DFT results

With HSE06 ΔSCF on r2SCAN geometries, we obtain for an In atom (with a share of the trapped electrons; neighbours O at 2.10, 2.15, 2.15 and 2.18 Å; nearest metal In at 2.91 Å; 1.9 Å from the defect) at an O vacancy (charge 0; the missing O was bonded to 4 In; nearest metals In at 1.9 Å, In at 2.2 Å, In at 2.6 Å, In at 2.7 Å and Zn at 3.2 Å) in amorphous In-Ga-Zn oxide (In:Ga:Zn = 2:1:1) (remark: not checked against measurements; a learned potential made the glass) an In 3d BE shift vs. mean In BE of the defect-free film of -0.48 eV.
Calculations on an In atom (neighbours O at 2.06, 2.06 and 2.11 Å; H at 1.73 Å; nearest metal Zn at 3.17 Å; 1.73 Å from the defect) at an O vacancy holding two H (charge 0; as two H on metals; the missing O was bonded to 4 In; nearest metals In at 2.1 Å, In at 2.2 Å, In at 2.6 Å, In at 2.6 Å and In at 3.3 Å) in a-In–Ga–Zn–O with cation ratio In:Ga:Zn = 4:2:3 with LAK ΔSCF on r2SCAN geometries (remark: not checked against measurements; a learned potential made the glass) yield an In 3d BE shift vs. mean In BE of the defect-free film of -0.01 eV.
With HSE06 ΔSCF on r2SCAN geometries, we obtain for an In atom (with a share of the trapped electrons; neighbours O at 2.13, 2.16, 2.16 and 2.20 Å; nearest metal In at 2.84 Å; 1.89 Å from the defect) at an O vacancy holding one H (charge -1; as H on metal; the missing O was bonded to 3 In; nearest metals In at 1.6 Å, In at 1.9 Å, In at 2.1 Å, Zn at 3.0 Å and Zn at 3.3 Å) in amorphous InGaZnO4 of low density (4.75 g/cm³) (remark: not checked against measurements; a learned potential made the glass; it may ionize in a larger cell; metals trap two of the electrons, and in HSE06 such forms are almost never as stable as charge +1; without the cell's charged background, about 0.2 eV higher per unit of positive charge) an In 3d BE shift vs. mean In BE of the defect-free film of -0.93 eV.
With LAK ΔSCF on r2SCAN geometries, we obtain for an In atom (neighbours O at 2.07, 2.10, 2.14, 2.18, 2.19 and 2.29 Å; nearest metal Ga at 3.06 Å) in a-In–Ga–Zn–O with cation ratio In:Ga:Zn = 3:1:1 (defect-free, melt-quenched sample 1) (remark: not checked against measurements; a learned potential made the glass) an In 3d BE shift vs. mean In BE of the defect-free film of -0.38 eV.